Calculated properties

Compound & Case & Theory & Remark & Electric quadrupole coupling constant of strontium-87 [MHz] & EFG asymmetry parameter η & Integrated spin magnetization in the atom's Voronoi volume [electrons] & Local p-channel spin population (PAW-sphere projection) [electrons] \\
\hline
antiferrodistortive strontium titanate & Rh-for-Ti substitution, charge +1, spin 1, about C1 symmetry, nucleus: Sr with 12 O at 2.66 to 2.86 Å, 3.38 Å from the atom with the most spin & hybrid DFT (HSE06) & some of the distortion may be the host's own & 6.51 & 0.84 & 0.002 & 0.001 \\